Calculated properties

## Ag$_2$BaSe$_4$Sn in No. 23, vacant Sn site
DFT-HSE06 results
trap level E$_t$ − E$_v$ (-1/0): 0.03 eV
trap depth E$_c$ − E$_t$ (-1/0): 0.83 eV
trap level E$_t$ − E$_v$ (-2/-1): 0.13 eV
trap depth E$_c$ − E$_t$ (-2/-1): 0.74 eV

## magnesium metasilicate ilmenite, interstitial Si
DFT-HSE06 results
trap level E$_t$ − E$_v$ (0/+1): 6.15 eV
trap depth E$_c$ − E$_t$ (0/+1): 1.98 eV
trap level E$_t$ − E$_v$ (-2/0): 6.98 eV
trap depth E$_c$ − E$_t$ (-2/0): 1.15 eV